First-principles data

[HSE06 hybrid DFT] Pd-Ag-Bi compound Pd6AgBi (P4/mmm), neutral point defect Ag_Bi, periodic cell with 32 atoms: density of states within about 0.4 eV of the Fermi level = 0.589 states/eV per atom
[HSE06 hybrid DFT] Pd4Zn2GaSn (P4/mmm), neutral Sn-on-Pd antisite, 32-atom cell: density of states within about 0.4 eV of the Fermi level = 0.265 states/eV per atom
[DFT (PBEsol)] Fe5Co3B4 (Cm), Mn substituting for Fe (site 4 of 5), 1 in 15: density of states within about 0.4 eV of the Fermi level = 0.850 states/eV per atom, spin polarisation near the Fermi level = -20.09 %, net spin moment of the cell = 32.98 μB, largest spin moment on one atom = 2.037 μB
[r2SCAN-L] TaSnSSe3 (P3m1), point defect I_S, on 1 of 4 sublattice sites (remark: doubtful: the average over energy may be far from the value at the Fermi level itself, and can even change the other way): density of states within about 0.4 eV of the Fermi level = 0.286 states/eV per atom
[MS1] indium aluminum fluoride (In2AlF6) (C2/m): density of states within about 0.4 eV of the Fermi level = 0.056 states/eV per atom
[r2SCAN+D3(BJ)-ATM] Hf2S2SeTe (P1), N substituting for S (site 2 of 4), 1 in 8: density of states within about 0.4 eV of the Fermi level = 0.220 states/eV per atom
[r2SCAN meta-GGA] Mg3Y (Pm-3m), neutral Y-on-Mg antisite, 32-atom cell: density of states within about 0.4 eV of the Fermi level = 0.735 states/eV per atom
[HSE06 hybrid DFT] SrIrZnO5 (C2/c), Cd substituting for Zn, 1 in 4: density of states within about 0.4 eV of the Fermi level = 0.005 states/eV per atom, net spin moment of the cell = 12 μB, largest spin moment on one atom = 1.368 μB
[AM05] Ti-Nb-Co-Al compound Ti3NbCo8Al4 (Pm-3m): density of states within about 0.4 eV of the Fermi level = 0.703 states/eV per atom, spin polarisation near the Fermi level = 22.58 %, largest spin moment on one atom = 0.592 μB
[DFT (PBEsol)] Ba-Ir-In compound Ba3Ir4In4 (I-42m), neutral point defect Ir_In, periodic cell with 33 atoms: density of states within about 0.4 eV of the Fermi level = 0.657 states/eV per atom
[r2SCAN meta-GGA] Ta2Mo2Si2BC5 (P3m1), two widely spaced dopants: density of states within about 0.4 eV of the Fermi level = 0.450 states/eV per atom
[r2SCAN+rVV10] YbFe2Ge2 (I4/mmm): density of states within about 0.4 eV of the Fermi level = 2.268 states/eV per atom, spin polarisation near the Fermi level = 16.11 %, largest spin moment on one atom = 2.720 μB
[r2SCAN meta-GGA] Mg2YCu2Ge2 (R-3m): density of states within about 0.4 eV of the Fermi level = 0.189 states/eV per atom
[r2SCAN+SOC] Sr2LaRh (Cm), neutral Rh vacancy, 36-atom cell: density of states within about 0.4 eV of the Fermi level = 0.851 states/eV per atom
[rev-vdW-DF2] lanthanum aluminum nitride (La9Al3N2) (P-3m1), point defect Ga_Al (site 2 of 2), on 1 of 6 sublattice sites: density of states within about 0.4 eV of the Fermi level = 0.831 states/eV per atom
[r2SCAN meta-GGA] PtPdNi2Si2 (P4mm), Co substituting for Ni, 1 in 8: density of states within about 0.4 eV of the Fermi level = 0.189 states/eV per atom
[AM05] Cr-Pd compound CrPd8 (I4/mmm): density of states within about 0.4 eV of the Fermi level = 1.377 states/eV per atom, spin polarisation near the Fermi level = 34.22 %, largest spin moment on one atom = 2.734 μB
[WC] La-Cd-In-Al compound LaCdIn2Al4 (P4/mmm): density of states within about 0.4 eV of the Fermi level = 0.390 states/eV per atom
[r2SCAN meta-GGA] NbWCrMn (F-43m): density of states within about 0.4 eV of the Fermi level = 0.433 states/eV per atom
[DFT (PBEsol)] tantalum aluminum germanide (Ta6AlGe) (Pm-3), point defect Pb_Al, on 1 of 4 sublattice sites: density of states within about 0.4 eV of the Fermi level = 1.010 states/eV per atom
[AM05] gallium aluminum antimonide (Ga3AlSb4) (I222), point defect Cd_Ga (site 2 of 2), on 1 of 9 sublattice sites: density of states within about 0.4 eV of the Fermi level = 0.385 states/eV per atom
[optB86b-vdW] Hf-Co-Sn compound HfCoSn (P-62c), neutral point defect Sn_Co (10-fold site), periodic cell with 36 atoms: density of states within about 0.4 eV of the Fermi level = 0.446 states/eV per atom
[rVV10] platinum bismuth selenide (Pt2BiSe3) (R-3m), point defect In_Bi, on 1 of 4 sublattice sites: density of states within about 0.4 eV of the Fermi level = 0.422 states/eV per atom
[r2SCAN+SOC] La2Ni4GeP3 (Cmm2), point defect Se_P (site 3 of 3), on 1 of 9 sublattice sites: density of states within about 0.4 eV of the Fermi level = 0.557 states/eV per atom